DFT results

Task: estimate the DFT (r2SCAN) result for YVOSe₂ (No. 12) (pressurized to 2.5 GPa).
Answer: total magnetic moment per atom 0.40 Bohr magnetons per atom

Q: What does hybrid DFT (HSE06) give for MgPt₆Al (No. 123)?
A: The atomic volume is 14.8 Å³ per atom.

Task: estimate the PET-OMat-S (machine-learned potential) result for Mg2ScSn (P4/mmm).
Answer: atomic volume 21.9 Å³ per atom

Q: What does DFT (LDA) give for InGaAsSb (Cc)?
A: The lowest zone-center optical phonon frequency (negative if imaginary) is 50.30 cm^-1.

Task: estimate the optB88-vdW result for CuPO₂ (No. 122).
Answer: ΔHf -0.56 eV/atom

Q: What does DFT (r2SCAN) give for InGa3Al4N8 (R3m)?
A: The calculated energy band gap is 1.68 eV.

Q: What does hybrid DFT (HSE06) give for SrCaAuSb (F-43m)?
A: The calculated Eg (direct) is 0.696 eV.

Q: What does PET-OMat-S (machine-learned potential) give for LuNa₂GaS₄ (No. 82) (lattice parameters set to LuAg₂GaS₄ values) (remark: without LO-TO splitting)?
A: The maximum zone-center phonon frequency (no LO-TO splitting) is 367 cm^-1.